At the HSE level, a pair made of a Si atom occupying a Hf lattice site and a Zr atom occupying a Hf lattice site in polar orthorhombic hafnium oxide (space group Pca2<sub>1</sub>) (charge -1, spin 1/2, about C1 symmetry, nucleus: O with 1 Zr at 2.08 Å and 2 Hf at 2.08 to 2.19 Å, 2.56 Å from the atom with the most spin) (remark: the electron may be partly the host's own) shows a principal ¹⁷O hyperfine value (smallest in size) of -21.6 MHz, a principal ¹⁷O hyperfine value (middle in size) of -21.6 MHz, a principal ¹⁷O hyperfine value (largest in size) of -31.9 MHz and a core-polarization part of the isotropic ¹⁷O hyperfine coupling of 2.13 MHz.
According to HSE, a pair made of a Nb atom occupying a Sn lattice site and a Zn atom occupying a Sn lattice site in cassiterite (tin dioxide) (charge +1, spin 1, about C1 symmetry, nucleus: O with 2 Sn at 2.15 to 2.17 Å and 1 Zn at 2.32 Å, with the most spin) has a principal ¹⁷O hyperfine value (smallest in size) of 41.9 MHz, a principal ¹⁷O hyperfine value (middle in size) of 42.3 MHz, a principal ¹⁷O hyperfine value (largest in size) of -160 MHz and a core-polarization part of the isotropic ¹⁷O hyperfine coupling of 58.0 MHz.
At the HSE level, a pair made of a Nb atom occupying a Zr lattice site and a vacant O site in monoclinic zirconia (charge -1, spin 1, on the O site with 4 Zr at a mean 2.21 Å, about C1 symmetry, nucleus: O with 3 Zr at 2.17 to 2.19 Å and 1 Nb at 2.24 Å, 2.24 Å from the atom with the most spin) shows a principal ¹⁷O hyperfine value (smallest in size) of 0.74 MHz, a principal ¹⁷O hyperfine value (middle in size) of -2.16 MHz, a principal ¹⁷O hyperfine value (largest in size) of 5.01 MHz and a core-polarization part of the isotropic ¹⁷O hyperfine coupling of 0.94 MHz.
At the HSE level, a pair made of an Al atom occupying a Zr lattice site and a La atom occupying a Hf lattice site in HfZrO<sub>4</sub> (HZO) (space group Pc) (polar orthorhombic phase, Hf and Zr in alternate (001) planes, charge -1, spin 1/2, about C1 symmetry, nucleus: O with 1 Al at 1.88 Å, 1 Hf at 2.11 Å, 1 O at 2.11 Å and 1 La at 2.49 Å, with the most spin) (remark: this charge is never the stable one) shows a principal ¹⁷O hyperfine value (smallest in size) of 18.9 MHz, a principal ¹⁷O hyperfine value (middle in size) of 20.7 MHz, a principal ¹⁷O hyperfine value (largest in size) of -218 MHz and a core-polarization part of the isotropic ¹⁷O hyperfine coupling of 68.1 MHz.
According to HSE, a pair made of an Al atom occupying an Y lattice site and a Ge atom occupying an Y lattice site in C-type yttrium oxide (charge 0, spin 1/2, on the Y site with 6 O at a mean 2.28 Å and the Y site with 6 O at a mean 2.28 Å, about C1 symmetry, nucleus: O with 3 Y at 2.16 to 2.23 Å, 2.63 Å from the atom with the most spin) (remark: this charge is never the stable one) has a principal ¹⁷O hyperfine value (smallest in size) of -30.9 MHz, a principal ¹⁷O hyperfine value (middle in size) of -31.0 MHz, a principal ¹⁷O hyperfine value (largest in size) of -59.9 MHz and a core-polarization part of the isotropic ¹⁷O hyperfine coupling of 7.50 MHz.
According to HSE, a pair made of a Ge atom occupying a La lattice site and a Si atom occupying a La lattice site in hexagonal lanthanum oxide (space group P-3m1) (charge -1, spin 1/2, about C1 symmetry, nucleus: O with 3 La at 2.24 to 2.32 Å, 3.15 Å from the atom with the most spin) (remark: this charge is never the stable one) has a principal ¹⁷O hyperfine value (smallest in size) of -10.2 MHz, a principal ¹⁷O hyperfine value (middle in size) of -10.3 MHz, a principal ¹⁷O hyperfine value (largest in size) of -16.9 MHz and a core-polarization part of the isotropic ¹⁷O hyperfine coupling of 1.62 MHz.
At the HSE level, a pair made of an Al atom occupying a Si lattice site and a K interstitial in quartz (silica) (space group P3<sub>2</sub>21) (charge +1, spin 1/2, about C1 symmetry, nucleus: O with 1 Si at 1.63 Å, 1 Al at 1.75 Å and 1 K at 2.87 Å, 2.37 Å from the atom with the most spin) (remark: HSE06, which gave the structure, may spread the hole too far) shows a principal ¹⁷O hyperfine value (smallest in size) of 23.0 MHz, a principal ¹⁷O hyperfine value (middle in size) of 23.8 MHz, a principal ¹⁷O hyperfine value (largest in size) of -151 MHz and a core-polarization part of the isotropic ¹⁷O hyperfine coupling of 48.6 MHz.
According to HSE, C on O's site next to Si on Al's site in α-Al2O3 (space group R-3c) (charge +2, spin 1/2, about C1 symmetry, nucleus: O with 4 Al at 1.83 to 1.99 Å, 2.51 Å from the atom with the most spin) has a principal ¹⁷O hyperfine value (smallest in size) of -9.26 MHz, a principal ¹⁷O hyperfine value (middle in size) of -9.30 MHz, a principal ¹⁷O hyperfine value (largest in size) of -36.9 MHz and a core-polarization part of the isotropic ¹⁷O hyperfine coupling of 7.22 MHz.